{"compound": "CoSiF6", "space_group": "P312", "method": "r2SCAN+U", "volume [Å³/atom]": 11}
{"compound": "Si(SeO3)2", "space_group": "P21", "method": "r2SCAN", "volume [Å³/atom]": 13}
{"compound": "K3BP2", "space_group": "Immm", "system": "gap: HSE06", "method": "the Bethe-Salpeter equation (on r2SCAN's bands)", "binding energy of the lowest singlet exciton by the Bethe-Salpeter equation [eV]": 0.937, "height of the first bright exciton above the lowest singlet [meV]": 605, "total oscillator strength of the first bright exciton [per nm³]": 2.19, "best-polarised oscillator strength of the first bright exciton [per nm³]": 6.6, "height of the lowest singlet exciton above the lowest triplet [meV]": 289.2}
{"compound": "Pb2VTcO6", "space_group": "P4/mbm", "method": "HSE06", "band gap by HSE06 [eV]": 1.85}